First-principles data

Task: estimate the HISS + transition-state theory with r2SCAN prefactors result for an O vacancy holding one H in amorphous In-Ga-Zn oxide (In:Ga:Zn = 2:1:1) (mean over sites) (remark: a learned potential made the glass; not checked against measurements).
Answer: log10 of the hop rate (s⁻¹) for the lowest-barrier H jump between metal atoms, charge state +1, 100 °C -11.6, log10 of the hop rate (s⁻¹) for the lowest-barrier H jump between metal atoms, charge state +1, 250 °C -4.5 and log10 of the hop rate (s⁻¹) for the lowest-barrier H jump between metal atoms, charge state +1, 400 °C -0.6

Q: What does HSE06 (relaxed in HSE06) + transition-state theory with r2SCAN prefactors give for interstitial H in amorphous InGaZnO4 (cooled at 3 K/ps) (mean over sites) (remark: a learned potential made the glass; not checked against measurements)?
A: The log10 of the proton hop rate (s⁻¹) to another O, lowest-barrier hop, charge state +1, 100 °C is 5.0, the log10 of the proton hop rate (s⁻¹) to another O, lowest-barrier hop, charge state +1, 250 °C is 7.3 and the log10 of the proton hop rate (s⁻¹) to another O, lowest-barrier hop, charge state +1, 400 °C is 8.4.

Task: estimate the r2SCAN + transition-state theory result for interstitial H in amorphous Ga-Zn oxide (Ga:Zn = 2:1) (mean over sites) (remark: a learned potential made the glass; not checked against measurements; in r2SCAN it would probably ionise first at some sites).
Answer: log10 of the hop rate (s⁻¹) for the lowest-barrier H jump between metal atoms, charge state -1, 100 °C 1.9, log10 of the hop rate (s⁻¹) for the lowest-barrier H jump between metal atoms, charge state -1, 250 °C 5.0 and log10 of the hop rate (s⁻¹) for the lowest-barrier H jump between metal atoms, charge state -1, 400 °C 6.8

Q: What does HSE06 (relaxed in HSE06) + transition-state theory with r2SCAN prefactors give for hydrogen interstitial defect in amorphous In-Ga-Zn oxide of metal composition In:Ga:Zn = 5:1:3 (avg. over sites) (remark: a learned potential made the glass; not checked against measurements)?
A: The log10 of the proton hop rate (s⁻¹) to another O, lowest-barrier hop, charge state +1, 100 °C is 4.0.

Q: What does HSE06 (relaxed in HSE06) + transition-state theory with r2SCAN prefactors give for an O vacancy in amorphous Ga-Zn oxide (Ga:Zn = 1:5) (mean over sites) (remark: a learned potential made the glass; not checked against measurements)?
A: The log10 vacancy hopping rate [s⁻¹], lowest-Ea jump, charge +2, 100 °C is 2.4, the log10 vacancy hopping rate [s⁻¹], lowest-Ea jump, charge +2, 250 °C is 5.5 and the log10 vacancy hopping rate [s⁻¹], lowest-Ea jump, charge +2, 400 °C is 7.2.

Q: What does HSE06 (relaxed in HSE06) + transition-state theory with r2SCAN prefactors give for an intact H₂ molecule in the interstitial space of amorphous In–Ga–Zn oxide (In/Ga/Zn = 2/1/2) (mean over sites beside voids) (remark: a learned potential made the glass; not checked against measurements)?
A: The log10 of the rate per second for H₂ converting to one H on a metal site and a hydroxyl, lowest-barrier path, charge 0, at 100 °C is 7.7, the log10 of the rate per second for H₂ converting to one H on a metal site and a hydroxyl, lowest-barrier path, charge 0, at 250 °C is 8.9 and the log10 of the rate per second for H₂ converting to one H on a metal site and a hydroxyl, lowest-barrier path, charge 0, at 400 °C is 9.6.

Q: What does HISS + transition-state theory with r2SCAN prefactors give for the molecular H₂ interstitial defect in a-Ga₂O₃ (mean over sites beside voids) (remark: a learned potential made the glass; not checked against measurements)?
A: The log10 of the rate per second for H₂ converting to one H on a metal site and a hydroxyl, lowest-barrier path, charge 0, at 100 °C is -0.6, the log10 of the rate per second for H₂ converting to one H on a metal site and a hydroxyl, lowest-barrier path, charge 0, at 250 °C is 3.0 and the log10 of the rate per second for H₂ converting to one H on a metal site and a hydroxyl, lowest-barrier path, charge 0, at 400 °C is 4.9.

Task: estimate the DD-PBE0 + transition-state theory with r2SCAN prefactors result for an intact H₂ molecule in the interstitial space of amorphous In–Ga–Zn oxide (In/Ga/Zn = 5/1/6) (mean over sites beside voids) (remark: a learned potential made the glass; not checked against measurements).
Answer: log10 of the rate per second for H₂ converting to one H on a metal site and a hydroxyl, lowest-barrier path, charge 0, at 100 °C 7.4, log10 of the rate per second for H₂ converting to one H on a metal site and a hydroxyl, lowest-barrier path, charge 0, at 250 °C 8.7 and log10 of the rate per second for H₂ converting to one H on a metal site and a hydroxyl, lowest-barrier path, charge 0, at 400 °C 9.5